ZB GaAs, phosphorus interstitial defect, charge state +1 by r2SCAN + T-matrix (remark: not checked against measurements; the defect's scattering is probably a little low; a weak resonance can come from the cell's size) → resonance frequency for phonon scattering 1.2 THz
α-AlF3(01-12) plus one AlF3 unit, reaction Al(TMEDA)* + 3 F* → AlF3(TMEDA)(g) (TMEDA = tetramethylethylenediamine) at the added Al atom (originally bonded to 5 F), simulation cell with a 1.92 nm² cross-section parallel to the surface by r2SCAN+rVV10 (remark: not checked against measurements) → ΔE_des of the etch product 3.98 eV
two-atom system of uncharged Co and Pb in free space, lowest state found, impact parameter b = 0, vs. Ecm by scalar-relativistic CCSD(T) (remark: not checked against measurements; lacks spin-orbit coupling, which matters here; less sure, as one determinant describes the pair poorly) → classical turning point at 1 eV 1.957 Å, classical turning point at 3 eV 1.849 Å, classical turning point at 10 eV 1.653 Å
Ru (Fm-3m), Si on Ru's site at the intrinsic stacking fault on (111) by r2SCAN (VASP) (remark: not checked against measurements; the reference site may not be converged) → E_seg at the site nearest the fault plane, negative for binding 0.266 eV, E_seg at the most stable site near the fault, negative for binding -0.047 eV
β-ZrF4(100), reaction Zr(acac)* + F* + Sn(acac)2(g) → Zr(acac)2* + SnF(acac)(g) at a top Zr atom (originally bonded to 6 F), 1.54 nm² cell by rev-vdW-DF2//r2SCAN+rVV10 (remark: not checked against measurements; crowded by its periodic images) → reaction energy of the ligand's uptake -0.40 eV
single Co adatom on bare α-quartz SiO2(0001), closed by siloxane bridges by r2SCAN+rVV10 (remark: this method missed its lab check on barriers; a lower route may have been missed; the saddle is unconfirmed) → Ea for hopping along the second-fastest diffusion direction 0.154 eV
bare Co(0001), reaction HfCl4 → HfCl3* + Cl* at a full inhibitor layer of 3-hexyne (bound by hexyne → C6H9* + ½ H2; 3.4 per nm²), less one molecule per cell,, 1.47 nm² cell, gas at 10 Pa by transition-state theory on optB88-vdW//r2SCAN+rVV10 (remark: not checked against measurements; from a constrained structure, not a true saddle; the top may be a constrained point on the way into the layer; with estimated vibrations) → Arrhenius activation energy at 250 °C, relative to the adsorbed state 0.22 eV, log10 of the rate constant from the adsorbed state in s⁻¹ at 250 °C 11.4, log10(k_−1/s⁻¹) for the reverse step at 250 °C 11.8, lg(rf / s⁻¹) per site, reverse reaction excluded, T = 250 °C 4.1
Σ5 (210)[001] symmetric tilt grain boundary in diamond-cubic Ge by HSE06 (remark: not checked against measurements) → grain boundary formation energy 0.347 J/m2
Mo(110) (clean surface), N atom (in C2H6N; bonded to 2 C, and to 2 Mo of the surface) of the adsorbed product of the step Hf(NMe2)4 → Hf(NMe2)3* + NMe2*, coverage = 0.89/nm2 by r2SCAN ΔSCF on r2SCAN+rVV10 geometries (remark: not checked against measurements; the product may have lower forms) → ΔBE(N 1s) vs. N bonded to 2 C and Hf in Hf(NMe2)4(g) after adding Φ of the adsorbate-free surface 0.15 eV, initial-state N 1s binding-energy shift vs. N bound to 2 C and Hf in gas-phase TDMAH, after adding the adsorbate-free substrate's work function 2.54 eV, final-state (screening) part of the N 1s shift (relative to N bonded to 2 C and Hf in gaseous Hf(NMe2)4, after adding the adsorbate-free surface's work function) -2.39 eV
gas-phase dissociative electron attachment e⁻ + CuCp(OH) → Cu(OH) + Cp⁻ by ωB97M-V//ωB97X-D3(BJ) (remark: not checked against measurements; the double hybrid and the other functionals disagree) → Eth (thermochemical, 0 K) 0.28 eV
one Kr atom on free-standing graphene with a ten-atom hole (two fused rings) whose 8 rim atoms each carry one H by RPBE-D3(0) on r2SCAN+rVV10 geometries (remark: r2SCAN+rVV10 missed its lab check on the few such cases measured) → physisorption energy (negative if bound) -0.141 eV
gaseous RhCp(C2H4)(CO)⁻, doublet, anion of: carbonyl(cyclopentadienyl)(ethylene)rhodium by ωB97X-D3(BJ) → zero-point vibrational energy (ZPVE) 3.891 eV